HSE06 gives Mn7W(PO4)12 (space group #1) a computed bandgap energy of 0.00 eV.

r²SCAN gives Y8NSe3S3 (space group #166) an electric field gradient Vzz at N of -0.06 ×10²¹ V/m², a quadrupole asymmetry parameter for nitrogen of 0.00, a magnitude of e²qQ/h at the N site of 0.032 MHz, a highest N NQR frequency of 0.024 MHz, an electric field gradient Vzz at Se of 2.45 ×10²¹ V/m² and a quadrupole asymmetry parameter for selenium of 0.18.

r²SCAN gives ScZrAuIn (space group #99) a G of 39.1 GPa, a Young modulus of 104 GPa, a Poisson's ratio ν of 0.33, a density ρ of 8.96 g/cm3, an incompressibility K of 100 GPa and a universal anisotropy index A^U of 1.2.

r²SCAN predicts that ZrGa2Al6 (space group #12) has a ⟨V_Bader⟩(Zr) of 16.1 Å3, a ⟨V_Bader⟩(Ga) of 20.4 Å3 and a ⟨V_Bader⟩(Al) of 15.9 Å3.

r²SCAN gives SrPt3Rh4O12 (space group #204) a DOS at EF of 0.27 per eV per atom.

r²SCAN gives IrPt2Au (space group #166) a volume-normalized absorption cross section of a small nanosphere in water (400–700 nm) of 12 μm²/μm³ and a volume-normalized absorption cross section of a small nanosphere in water (700–1350 nm) of 2.2 μm²/μm³.

r²SCAN gives NbV8W3 (space group #156) a ⟨ε2^inter⟩ (800–2500 nm) of 43.

r²SCAN gives K3Sr(CO3)(PO4) (space group #11) a mean Bader effective charge QB of K of 0.87 e, a mean Bader effective charge QB of Sr of 1.67 e, a mean Bader effective charge QB of C of 2.32 e, a mean Bader effective charge QB of P of 3.85 e and a mean Bader effective charge QB of O of -1.49 e.

r²SCAN predicts that CaNbRu (space group #129) has a mean Bader effective charge QB of Ca of 1.31 e, a mean Bader effective charge QB of Nb of 0.81 e and a mean Bader effective charge QB of Ru of -2.12 e.

r²SCAN gives LaNiSn (space group #12) a DOS(EF) (with SOC) of 0.71 per eV per atom.

r²SCAN gives Y2TaRu5Si2 (space group P4/mbm) a DOS at EF of 0.30 per eV per atom.

r²SCAN predicts that Hf3Zr3CrBi2 (space group #189) has a formation energy from the elements of -0.17 eV atom⁻¹.